Simulation summary

Within r2SCAN+rVV10, the reaction Se-Se + CH3OH → Se-OCH3 + H-Se of one molecule with one Se-Se bond in GeSe2 in the amorphous state (at one 2.35 Å bond picked as typical, with the attacked Se bonded to 1 Se and 1 Ge, and the leaving Se to 1 Se and 1 Ge at an angle of 100° to the bond, in the product) (remark: a learned potential made the glass) is found to have a separation between the attacked Se and the departing Se of 3.99 Å, a Se···O separation of the attacked centre and the guest molecule's O of 1.83 Å, a d(O_molecule–H_transferred) of 4.41 Å and a leaving Se–transferred H separation of 1.48 Å.